Calculated properties

Calculations on the gas-phase reaction SeBr2 + H2O → SeBr(OH) + HBr with CCSD(T)//PBE0-D3(BJ) (remark: not checked against measurements) yield a ΔH(298 K) of reaction of 62.5 kJ mol⁻¹.
Calculations on the gas-phase reaction HfCpCl3 + SiH(OSiH3)3 → HfHCl3 + Si(OSiH3)3(cyclo[CHCHCHCHCH]) (second reactant: a molecular model of a hydride; surface modeled: silica) with PBE0-D3(BJ)//ωB97X-D3(BJ) (remark: not checked against measurements) yield a molar reaction enthalpy Δ_rH at T = 298 K of 178.3 kJ mol⁻¹.
Calculations on the gas-phase reaction TeHCl → Te + HCl with ωB97M-V//PBE0-D3(BJ) (remark: not checked against measurements; spin-orbit coupling is treated only roughly) yield a ΔH(298 K) of reaction of 85.9 kJ mol⁻¹, a Gibbs free energy of reaction at 298 K and 1 bar of 57 kJ mol⁻¹, a Gibbs free energy of reaction at 500 K and 1 bar of 37 kJ mol⁻¹ and a Gibbs free energy of reaction at 700 K and 1 bar of 17 kJ mol⁻¹.
With CCSD(T)//PBE0-D3(BJ), we obtain for the gas-phase reaction TaF3 → TaF2 + F (remark: a ground state's spin is unsure) an enthalpy change for the reaction at 298 K of 635.4 kJ mol⁻¹.
Calculations on the gas-phase reaction Si(CH3)3(N(CH3)2) + cyclo[OSiH2OSiH2] → Si(CH3)3(OSiH2OSiH2N(CH3)2) (second reactant: a molecular model of a siloxane ring of two Si; surface modeled: silica) with PBE0-D3(BJ)//ωB97X-D3(BJ) (remark: not checked against measurements) yield a molar reaction enthalpy Δ_rH at T = 298 K of -162.6 kJ mol⁻¹.
Calculations on MoO2Cl2 + SiH3N(CH3)2 → MoO2(N(CH3)2)Cl + SiH3Cl (ligand exchange, gas phase) with r2SCAN-D4//ωB97X-D3(BJ) (remark: not checked against measurements) yield a molar reaction enthalpy Δ_rH at T = 298 K of -32.7 kJ mol⁻¹.
Calculations on the gas-phase protolysis Si(CH3)3(N(CH3)2) + N2H4 → Si(CH3)3(NHNH2) + HN(CH3)2 with ωB97M-V//ωB97X-D3(BJ) yield a molar reaction enthalpy Δ_rH at T = 298 K of -2.2 kJ mol⁻¹, a Gibbs free energy change for the reaction at 100 °C and 1 bar of -7.1 kJ mol⁻¹, a Gibbs free energy change for the reaction at 200 °C and 1 bar of -8.8 kJ mol⁻¹, a Gibbs free energy change for the reaction at 300 °C and 1 bar of -10.5 kJ mol⁻¹ and a Gibbs free energy change for the reaction at 400 °C and 1 bar of -12.3 kJ mol⁻¹.
Calculations on the gas-phase reaction ZnHCl → Zn + HCl with CCSD(T)//PBE0-D3(BJ) (remark: not checked against measurements) yield a ΔH(298 K) of reaction of 117.4 kJ mol⁻¹.
Calculations on the gas-phase reaction RuF6 + NH3 → RuF5(NH2) + HF with r2SCAN-D4//PBE0-D3(BJ) (remark: not checked against measurements; the functionals disagree widely) yield a ΔH(298 K) of reaction of -87.1 kJ mol⁻¹.
Calculations on the gas-phase reaction Mo(OMe)6 → MoH(OMe)5 + HCHO with CCSD(T)//PBE0-D3(BJ) (remark: not checked against measurements) yield a ΔH(298 K) of reaction of 163.9 kJ mol⁻¹.
With r2SCAN-D4//ωB97X-D3(BJ), we obtain for the gas-phase reaction MoOCl4 + SiF(OSiH3)3 → MoOCl3F + SiCl(OSiH3)3 (second reactant: a molecular model of a fluoride; surface modeled: silica) (remark: not checked against measurements) a molar reaction enthalpy Δ_rH at T = 298 K of 34.2 kJ mol⁻¹.
With r2SCAN-D4//ωB97X-D3(BJ), we obtain for the gas-phase reaction Hf(CH3O)(MeCp)2(CH3) + B(OH)(OSiH3)2 → Hf(OB(OSiH3)2)(CH3O)(MeCp)(CH3) + MeCpH (second reactant: a molecular model of boron's hydroxyl; surface modeled: silica; MeCpH: 1-methylcyclopentadiene) (remark: not checked against measurements) a molar reaction enthalpy Δ_rH at T = 298 K of -19.3 kJ mol⁻¹.
With ωB97M(2)//PBE0-D3(BJ), we obtain for the gas-phase reaction cyclo[C(CHCH3)CHCHCHCH] → cyclo[C(CCH2)CHCHCHCH] + H2 (remark: not checked against measurements) an enthalpy change for the reaction at 298 K of 177.3 kJ mol⁻¹.
With PBE0-D3(BJ)//ωB97X-D3(BJ), we obtain for the vapor-phase conversion of RhCl(CO)2 and SiCl3 into Rh(CO)2 and SiCl4 by an abstraction mechanism (remark: the same calculation in ωB97M-V missed its lab check on transition metals' reaction enthalpies) a molar reaction enthalpy Δ_rH at T = 298 K of -83.3 kJ mol⁻¹.
With RPBE//PBE0-D3(BJ), we obtain for the gas-phase reaction Mo(N(CH3)2)4 → Mo(CH3NCH2)(N(CH3)2)2 + HN(CH3)2 (remark: not checked against measurements) an enthalpy change for the reaction at 298 K of 95.3 kJ mol⁻¹.
Calculations on the gas-phase reaction HF + SiH3OSiOSiH3 → SiHF(OSiH3)2 (second reactant: a molecular model of a twofold Si, which is a silylene; surface modeled: silica) with r2SCAN-D4//ωB97X-D3(BJ) (remark: not checked against measurements) yield a molar reaction enthalpy Δ_rH at T = 298 K of -318.2 kJ mol⁻¹.
With ωB97M(2)//PBE0-D3(BJ), we obtain for the gas-phase reaction InH2Br → InH + HBr (remark: not checked against measurements) a ΔH(298 K) of reaction of 144.6 kJ mol⁻¹.
With r2SCAN-D4//ωB97X-D3(BJ), we obtain for the ligand-exchange channel of the gas-phase WF6 + SiH3N(CH3)2 reaction leading to W(N(CH3)2)F5 + SiH3F (remark: not checked against measurements) a molar reaction enthalpy Δ_rH at T = 298 K of -58.9 kJ mol⁻¹.
Calculations on the gas-phase ligand-exchange reaction IrH(CO)4 + SiH2Cl2 → IrCl(CO)4 + SiH3Cl with PBE0-D3(BJ)//ωB97X-D3(BJ) (remark: not checked against measurements) yield a molar reaction enthalpy Δ_rH at T = 298 K of 102.4 kJ mol⁻¹.
With PBE0-D3(BJ)//ωB97X-D3(BJ), we obtain for the protonolysis reaction SiCl4(g) + N2H4(g) → SiCl3NHNH2(g) + HCl(g) a molar reaction enthalpy Δ_rH at T = 298 K of 12.2 kJ mol⁻¹.
Calculations on the gas-phase reaction Al(C2H5)2Br → Al(C2H5)2 + Br with r2SCAN+rVV10//PBE0-D3(BJ) (remark: not checked against measurements) yield an enthalpy change for the reaction at 298 K of 439.9 kJ mol⁻¹.
Calculations on the gas-phase ligand-exchange reaction CuCl + BH3 → CuH + BH2Cl with PBE0-D3(BJ)//ωB97X-D3(BJ) (remark: not checked against measurements) yield a molar reaction enthalpy Δ_rH at T = 298 K of 15.2 kJ mol⁻¹.
With ωB97M(2)//PBE0-D3(BJ), we obtain for the gas-phase reaction Si(OMe)3(OiPr) → Si(OH)(OMe)3 + propene (remark: not checked against measurements) a ΔH(298 K) of reaction of 64.5 kJ mol⁻¹.
With r2SCAN-D4//ωB97X-D3(BJ), we obtain for the gas-phase ligand-exchange reaction GeCl4 + AlH3 → GeHCl3 + AlH2Cl (remark: not checked against measurements) a molar reaction enthalpy Δ_rH at T = 298 K of -106.6 kJ mol⁻¹.
Calculations on the gas-phase ligand-exchange reaction MoO2F2 + AlH(CH3)2 → MoH(O)2F + Al(CH3)2F with r2SCAN-D4//ωB97X-D3(BJ) (remark: not checked against measurements) yield a molar reaction enthalpy Δ_rH at T = 298 K of -58.8 kJ mol⁻¹.
With ωB97M-V//ωB97X-D3(BJ), we obtain for the gas-phase oxidative addition Rh(acac)(CO) + NH3 → RhH(acac)(NH2)(CO) (acac: acetylacetonate) (remark: this method missed its lab check on transition metals' reaction enthalpies; a species has a lower, rearranged form) a molar reaction enthalpy Δ_rH at T = 298 K of -28.4 kJ mol⁻¹, a Gibbs free energy change for the reaction at 100 °C and 1 bar of 28.0 kJ mol⁻¹, a Gibbs free energy change for the reaction at 200 °C and 1 bar of 43.1 kJ mol⁻¹, a Gibbs free energy change for the reaction at 300 °C and 1 bar of 58.0 kJ mol⁻¹ and a Gibbs free energy change for the reaction at 400 °C and 1 bar of 72.7 kJ mol⁻¹.
With CCSD(T)//PBE0-D3(BJ), we obtain for the gas-phase reaction GaCl2(OiPr) → GaHCl2 + Me2CO (remark: not checked against measurements) a ΔH(298 K) of reaction of 99.1 kJ mol⁻¹.
Calculations on the gas-phase reaction Sc(OMe)3 + H2O → Sc(OH)(OMe)2 + MeOH with CCSD(T)//PBE0-D3(BJ) (remark: not checked against measurements) yield a ΔH(298 K) of reaction of 9.3 kJ mol⁻¹.
Calculations on the gas-phase ligand-exchange reaction MoCl5 + SiH(CH3)3 → MoHCl4 + SiCl(CH3)3 with ωB97M-V//ωB97X-D3(BJ) (remark: not checked against measurements) yield a molar reaction enthalpy Δ_rH at T = 298 K of -70.1 kJ mol⁻¹, a Gibbs free energy change for the reaction at 100 °C and 1 bar of -74.6 kJ mol⁻¹, a Gibbs free energy change for the reaction at 200 °C and 1 bar of -75.6 kJ mol⁻¹, a Gibbs free energy change for the reaction at 300 °C and 1 bar of -76.6 kJ mol⁻¹ and a Gibbs free energy change for the reaction at 400 °C and 1 bar of -77.5 kJ mol⁻¹.
Calculations on the gas-phase abstraction AlCl3 + CH3 → AlCl2 + CH3Cl with PBE0-D3(BJ)//ωB97X-D3(BJ) yield a molar reaction enthalpy Δ_rH at T = 298 K of 119.8 kJ mol⁻¹.
With PBE0-D3(BJ)//ωB97X-D3(BJ), we obtain for the gas-phase ligand-exchange reaction BCl3 + SiH2Cl2 → BHCl2 + SiHCl3 (remark: not checked against measurements) a molar reaction enthalpy Δ_rH at T = 298 K of -18.5 kJ mol⁻¹.
Calculations on the gas-phase reaction PI3 + H2O → PI2(OH) + HI with ωB97M-V//PBE0-D3(BJ) (remark: not checked against measurements) yield a ΔH(298 K) of reaction of -5.9 kJ mol⁻¹, a Gibbs free energy of reaction at 298 K and 1 bar of -7 kJ mol⁻¹, a Gibbs free energy of reaction at 500 K and 1 bar of -9 kJ mol⁻¹ and a Gibbs free energy of reaction at 700 K and 1 bar of -12 kJ mol⁻¹.